Simulation summary

| Formula | Space group | Case | Method | Work function [eV] | lab value |
|---|---|---|---|---|---|
| Ru4RhAl5 | - | (110) surface slab, approximately 9 Å thick, {310} in cubic notation, with indium replacing the outermost aluminum | vdW-DF3-opt1 | 4.31 | - |
| Pt2GeBi(100) slab | Pbcm | thickness t = 7.8 Å | SG4 | 4.06 | - |
| Pd3AuSn2Sb6(0001) slab | R-3 | thickness t = 11.3 Å | N12 | 3.96 | - |
| WAlN2 | P3m1 | (11-20) surface, 7.5 Å film | r2SCAN+D3(BJ) | 3.68 | - |
| MnP-type platinum monosilicide(110) slab | - | thickness t = 4.5 Å | WC | 4.97 | PtSi (Pnma): work function = 5.4 eV (approximate mid-value of reported values) |
| NbSn(001) slab | Cmcm | thickness t = 11.1 Å | optB88-vdW | 3.99 | - |
| TaTe3 | P21/m | atomically thin sheet, thickness 1 layer | DFT-LDA | 4.64 | - |
| Li8Pb3 | C2/m | (110) surface, 8.1 Å film | r2SCAN+rVV10+SOC | 3.70 | - |
| ZrNbSi(010) slab | Pnma | thickness t = 5.4 Å | r²SCAN | 3.60 | - |
| Zr4RuRh | P4/mmm | (101) surface, 12.5 Å film | HSE | 2.99 | - |
| TaCu(101) slab | P4/nmm | thickness t = 10.4 Å | vdW-DF3-opt1 | 4.76 | - |
| Pd7Cu5(100) slab | C2/m | thickness t = 10.8 Å | r²SCAN | 4.94 | - |